{"compound": "KSbB2O6", "space_group": "Cc", "system": "electron transport", "method": "r2SCAN + spin-orbit coupling", "maximum power factor per unit relaxation time (PF/τ) at 300 K [×10¹⁰ W/(m K² s)]": 3.3, "maximum power factor per unit relaxation time (PF/τ) at 600 K [×10¹⁰ W/(m K² s)]": 9.1, "maximum power factor per unit relaxation time (PF/τ) at 900 K [×10¹⁰ W/(m K² s)]": 16}
{"compound": "AgInSeS", "space_group": "I2_12_12_1", "system": "hole-type charge carriers", "method": "r2SCAN + spin-orbit coupling", "remark": "The undoped crystal's own electrons and holes change the coefficient by 10 μV/K or more up to 10¹⁸ per cm³ at 600 K and up to 10¹⁹ at 900 K, and the second set's often at heavier doping and lower temperature too. Those values, of which some even have their sign reversed, hang on the gap, and on giving electrons and holes the same relaxation time. r2SCAN usually makes a gap too narrow. HSE06 gives these bands a gap of 1.23 eV", "highest power factor normalised by the relaxation time at 300 K with a Seebeck coefficient of magnitude no less than 100 microvolts per K [×10¹⁰ W/(m K² s)]": 8.1}
{"compound": "K2NiF4-type Ba2ZrS4", "system": "hole-type charge carriers", "method": "r2SCAN + spin-orbit coupling", "remark": "The undoped crystal's own electrons and holes change the coefficient by 10 μV/K or more up to 10¹⁹ per cm³ at 900 K, and the second set's often at heavier doping and lower temperature too. Those values, of which some even have their sign reversed, hang on the gap, and on giving electrons and holes the same relaxation time. r2SCAN usually makes a gap too narrow. HSE06 gives these bands a gap of 1.35 eV", "highest power factor normalised by the relaxation time at 300 K with a Seebeck coefficient of magnitude no less than 100 microvolts per K [×10¹⁰ W/(m K² s)]": 16}
{"compound": "SrCa2F6", "space_group": "I4/mmm", "system": "electrons", "method": "r2SCAN + spin-orbit coupling", "maximum power factor per unit relaxation time (PF/τ) at 300 K [×10¹⁰ W/(m K² s)]": 3.2, "maximum power factor per unit relaxation time (PF/τ) at 600 K [×10¹⁰ W/(m K² s)]": 8.6, "maximum power factor per unit relaxation time (PF/τ) at 900 K [×10¹⁰ W/(m K² s)]": 15}
{"compound": "Si3C", "space_group": "P-4m2", "system": "electrons", "method": "r2SCAN + spin-orbit coupling", "remark": "The undoped crystal's own electrons and holes change the coefficient by 10 μV/K or more up to 10²⁰ per cm³ at 300 K, up to 10²⁰ at 600 K and up to 10²¹ at 900 K, and the second set's often at heavier doping and lower temperature too. Those values, of which some even have their sign reversed, hang on the overlap, and on giving electrons and holes the same relaxation time. r2SCAN can close a real gap. HSE06 gives these bands no gap", "maximum power factor per unit relaxation time (PF/τ) at 300 K [×10¹⁰ W/(m K² s)]": 2.9, "maximum power factor per unit relaxation time (PF/τ) at 600 K [×10¹⁰ W/(m K² s)]": 9.4, "maximum power factor per unit relaxation time (PF/τ) at 900 K [×10¹⁰ W/(m K² s)]": 15}
{"compound": "SiSe", "space_group": "Cmc2_1", "system": "electron transport", "method": "r2SCAN + spin-orbit coupling", "remark": "The undoped crystal's own electrons and holes change the coefficient by 10 μV/K or more up to 10¹⁸ per cm³ at 600 K and up to 10¹⁹ at 900 K, and the second set's often at heavier doping and lower temperature too. Those values hang on the gap, and on giving electrons and holes the same relaxation time. r2SCAN usually makes a gap too narrow. HSE06 gives these bands a gap of 1.01 eV", "highest power factor normalised by the relaxation time at 300 K with a Seebeck coefficient of magnitude no less than 100 microvolts per K [×10¹⁰ W/(m K² s)]": 6.0, "highest power factor normalised by the relaxation time at 900 K with a Seebeck coefficient of magnitude no less than 100 microvolts per K [×10¹⁰ W/(m K² s)]": 33}
{"compound": "LaScGe2O7", "space_group": "C2", "system": "electron transport", "method": "r2SCAN + spin-orbit coupling", "maximum power factor per unit relaxation time (PF/τ) at 300 K [×10¹⁰ W/(m K² s)]": 2.9, "maximum power factor per unit relaxation time (PF/τ) at 600 K [×10¹⁰ W/(m K² s)]": 7.7, "maximum power factor per unit relaxation time (PF/τ) at 900 K [×10¹⁰ W/(m K² s)]": 13}
{"compound": "Hg2BeTe3", "space_group": "Cmc2_1", "system": "hole-type charge carriers", "method": "HSE06 + spin-orbit coupling", "maximum power factor per unit relaxation time (PF/τ) at 300 K [×10¹⁰ W/(m K² s)]": 3.7, "maximum power factor per unit relaxation time (PF/τ) at 600 K [×10¹⁰ W/(m K² s)]": 12, "maximum power factor per unit relaxation time (PF/τ) at 900 K [×10¹⁰ W/(m K² s)]": 22}